Simulation summary

According to r2SCAN, ScFeCo in Imma has a calculated band gap of 0.00 eV.

According to r2SCAN, BC3N in P3m1 has a formation energy of -0.47 eV per atom.

According to r2SCAN, YSi$_2$N$_3$ in C2/m has a calculated least direct gap of 2.46 eV.

At the r2SCAN level, Ra$_2$BiAlO$_6$ in Fm$\bar{3}$m shows a volume of 14.1 Å³ per atom.

According to PBEsol, Co$_2$ZnAl in Fm$\bar{3}$m has a magnetic moment of 0.00 μB per atom.

At the r2SCAN level, Li$_2$RuNbO$_6$ in R$\bar{3}$ shows a calculated band gap of 1.29 eV.

According to r2SCAN+rVV10, Cu$_4$AuPO$_4$ in P$\bar{1}$ has a formation energy of -1.08 eV per atom.

According to PBEsol, antifluorite Rh$_2$P has a density of 9.54 g/cm³, an energy above competing phases of -186 meV/atom and a states at Fermi level of 0.31 per eV per atom. In the lab, it shows a density of 9.13 g/cm³ (cubic).

At the r2SCAN+rVV10 level, Sc$_2$Si$_2$N$_4$Se in R$\bar{3}$m shows a volume of 12.0 Å³ per atom.

At the r2SCAN+rVV10 level, WOI$_2$ in C2/m shows a formation energy of -0.80 eV per atom.

According to r2SCAN, SrCu$_2$F$_6$ in Pbcn has a largest atomic moment of 0.75 μB, a magnetisation of 0.00 T and a lead of parallel spins over the best other order of -13 meV per magnetic atom.

According to r2SCAN, Nb$_6$NiCu(2 0 1) surface in Pm$\bar{3}$ has a work function of 4.06 eV.

According to r2SCAN, Y$_2$RuO$_6$ in Pbca has a volume of 12.8 Å³ per atom.

At the r2SCAN level, LaMoGa in Pnma shows a formation energy of -0.13 eV per atom.

According to r2SCAN+rVV10, GeAs$_2$Se$_5$ in P4/mmm has a magnetic moment of 0.00 μB per atom.

According to r2SCAN, Sc$_2$AlN$_3$ in Pmn2$_1$ has a volume of 11.3 Å³ per atom.

At the r2SCAN level, TiAu$_2$ in I4/mmm shows a density of 14.49 g/cm³, a cohesive energy of 4.33 eV/atom and a states at Fermi level of 0.415 per eV per atom.

At the r2SCAN level, Li3Fe2IrAs3 in Pmmn shows a volume of 15.6 Å³ per atom.

At the r2SCAN level, MnFeGe$_2$ in Cmmm shows a volume of 14.8 Å³ per atom.

According to r2SCAN+rVV10, LiO$_3$ in P4$_2$nm has a largest atomic moment of 0.29 μB, a magnetisation of 0.00 T and a lead of parallel spins over the best other order of -4 meV per magnetic atom.

According to r2SCAN, Sc$_2$TiMn$_3$Si$_3$(1 3 1) surface in Amm2 has a surface energy of 1.67 J/m².

At the r2SCAN level, Rh$_2$FeAl in I4/mmm shows a density of 8.99 g/cm³, an energy above competing phases of -11 meV/atom, a cohesive energy of 5.51 eV/atom and a states at Fermi level of 0.58 per eV per atom.

According to r2SCAN, Tb$_6$CrTe$_2$ in P$\bar{6}$2m (remark: 4f moments left out) has a largest atomic moment of 3.52 μB, a magnetisation of 0.04 T, a size of the spin polarisation at Fermi level of 10 % and a lead of parallel spins over the best other order of 8 meV per magnetic atom.

According to r2SCAN, Cr3AlC2 in P63/mmc has a density of 5.26 g/cm³, an energy above competing phases of 36 meV/atom, a cohesive energy of 4.94 eV/atom and a states at Fermi level of 0.59 per eV per atom.